## In2HfSiO7 [Cm], (010) surface, 8.8 Å film
mBEEF results
remark: doubtful: it includes the strain energy of another functional's geometry
surface energy: 1.1 J/m²